{"formula": "As on Ga's site with added H near the interface of Al2O3 on cation-terminated In0.5Ga0.5As(001)", "case": "in the In0.5Ga0.5As layer, 9.3 Å from its lower cation-terminated (001) boundary with Al2O3 (interface 2)", "xc": "r²SCAN", "remark": "one site in one model; the passivant doesn't stay bonded at the defect; not checked against measurements", "H binding energy (positive if bound) relative to interstitial H 7.3 Å into In0.5Ga0.5As, Fermi level at the In0.5Ga0.5As VBM [eV]": 0.63, "binding energy (bound if positive) versus interstitial H at a depth of 7.3 Å in In0.5Ga0.5As, Fermi energy at mid-gap of In0.5Ga0.5As [eV]": 0.73, "energy gained by moving H from an interstitial site 7.3 Å into In0.5Ga0.5As to the bound site, EF at the conduction-band edge of In0.5Ga0.5As [eV]": 0.82}